DFT results

Formula & Space group & Functional & Near-Fermi-level density of states (DOS, window half-width ≈ 0.4 eV) [states/eV per atom] \\
\hline
Si4Ge3Sn & P3m1 & GGA-PBEsol & 0.111 \\
NaLiTi₄O₈ & F4̄3m, no. 216 & r²SCAN & 0.322 \\